## Y3Ge4 (Cmcm)
DFT-r2SCAN results
Y 4d PDOS at EF (states/eV/Y atom): 0.40
Ge 4s PDOS at EF (states/eV/Ge atom): 0.019
Ge 4p PDOS at EF (states/eV/Ge atom): 0.15

## BaAg2AuBr8 (P-1)
r²SCAN+rVV10 results
Ag 4d PDOS at EF (states/eV/Ag atom): 0.51
Ba 5d PDOS at EF (states/eV/Ba atom): 0.027
Au 5d PDOS at EF (states/eV/Au atom): 0.016
Br 4p PDOS at EF (states/eV/Br atom): 0.29

## La₂Pt₃Ga₄Al (#115)
DFT-r2SCAN results
La 5d PDOS at EF (states/eV/La atom): 0.79
La 4f PDOS at EF (states/eV/La atom): 0.094
Pt 5d PDOS at EF (states/eV/Pt atom): 0.29
Ga 4s PDOS at EF (states/eV/Ga atom): 0.036
Ga 4p PDOS at EF (states/eV/Ga atom): 0.52
Al 3p PDOS at EF (states/eV/Al atom): 0.26

## AuZn (I41/amd)
DFT-r2SCAN results
Au 5d PDOS at EF (states/eV/Au atom): 0.039
Zn 3d PDOS at EF (states/eV/Zn atom): 0.004

## Ti₅Ru₄Rh (#123)
DFT-r2SCAN results
Ti 3d PDOS at EF (states/eV/Ti atom): 0.43
Ru 4d PDOS at EF (states/eV/Ru atom): 0.15
Rh 4d PDOS at EF (states/eV/Rh atom): 0.62

## WRu₂Pt₄ (#12)
DFT-r2SCAN results
W 5d PDOS at EF (states/eV/W atom): 0.66
Ru 4d PDOS at EF (states/eV/Ru atom): 1.41
Pt 5d PDOS at EF (states/eV/Pt atom): 0.68

## Zr₂Rh₃Al₉ (#15)
DFT-r2SCAN results
Zr 4d PDOS at EF (states/eV/Zr atom): 0.52
Rh 4d PDOS at EF (states/eV/Rh atom): 0.10
Al 3p PDOS at EF (states/eV/Al atom): 0.049

## Ag₅In (#38)
DFT-r2SCAN results
Ag 4d PDOS at EF (states/eV/Ag atom): 0.036
In 5s PDOS at EF (states/eV/In atom): 0.096
In 5p PDOS at EF (states/eV/In atom): 0.38